Task: estimate the ωB97M-V/SMD//B3LYP-D4 with no outer waters result for the [Hf(C6H6O7)(H2O)5]2+ cation in aqueous media (dodecahedral, singlet, ligand bound by 1 alcohol OH and 2 carboxyl O, protonated at carboxyl O and coordinated alcohol O; ligand, in any protonation state: citrate).
Answer: smallest Hf–O_carboxyl WBI 0.54, max WBI(Hf–O_carboxyl) 0.59, Wiberg bond order from Hf to the ligand's alcohol OH 0.36, smallest Wiberg bond order among the Hf–OH2 bonds 0.35 and WBI_max(Hf–OH₂) 0.43

Task: estimate the PBEsol result for wz-AlN with Sc on 33.3% of all cation sites, added plane by plane to adjacent (0001) layers (stress-free, Al32Sc16N48 cell, uniform polarization reversal through the layered hexagonal structure) (remark: not checked against measurements).
Answer: transition-state energy for polarization switching, relative to the initial polar state 69.5 meV per formula unit and energy offset of the reversed-polarization state from the starting state, without dopant migration -5.6 meV per formula unit

Q: What does r²SCAN give for Ta_i migration in W2N (tungsten nitride) (No. 141)?
A: The QTAIM charge of Ta in the ground-state configuration is 1.39 e, the local magnetic moment on Ta in the most stable configuration is 0.0 μB, the defect-induced volume change upon relaxation, lowest-energy state is 29.0 Å3 and the nearest tantalum-nitrogen separation in the lowest-energy state is 2.13 Å.

Q: What does r2SCAN-D4//PBE0-D3(BJ) give for the gas-phase reaction VOCl3 + H2O → VOCl2(OH) + HCl (remark: not checked against measurements; the barrier from the reactants' complex may be much higher)?
A: The single-step enthalpy barrier at 298 K from separated reactants is 44.5 kJ/mol.

Q: What does ωB97M-V with measured sublimation enthalpies give for the reaction 1/2 [RuF5]2(g) + 5/4 SiH4(g) → Ru(s) + 5/4 SiF4(g) + 5/2 H2(g) (remark: this method missed its lab check)?
A: The ΔH_rxn(298 K) is -11.55 eV.

Task: estimate the vdW-DF2 result for SiHCl3 adsorbed on Mo(110), with half a layer of O in threefold hollows (2×1) (coverage 0.89 per nm², reacted: split into SiHCl2 (on O) and Cl (on Mo), 1 Si-Cl bond opened) (remark: not checked against measurements; other products may be lower).
Answer: reactive adsorption energy from the gas (negative if exothermic) -1.45 eV

Q: What does HSE06 give for an adatom of Li on free-standing monolayer 2H-WS2 (remark: a shallow level, mostly set by the cell's size; depends on the cell's size; such values missed their lab check)?
A: The (0/+) donor level above the valence band is 1.87 eV, the (0/+) donor level below the conduction band is 0.49 eV and the Fermi-level position of the +1/0 charge-state transition, with the vacuum level as zero is -4.24 eV.

Q: What does r2SCAN+rVV10 give for one V atom on free-standing pristine monolayer GaSe (where it lands, in a periodic sheet of 64 atoms)?
A: The highest occupied eigenvalue aligned to the electrostatic vacuum potential on the atom's side is -3.86 eV and the lowest unoccupied molecular orbital (LUMO) energy with respect to the vacuum on the atom's side of the sheet is -3.41 eV.